We ran HSE06 ΔSCF on r2SCAN geometries on the nearest metal to an H on metal at an O vacancy holding one H (charge +1) in amorphous 1:3:2 indium-gallium-zinc oxide (remark: not checked against measurements; a learned potential made the glass; some sites include a lasting rearrangement of the glass) and found that its scatter (1σ) of the core-level Ga 2p binding-energy shift (over 18 sites where that is Ga) is 0.28 eV.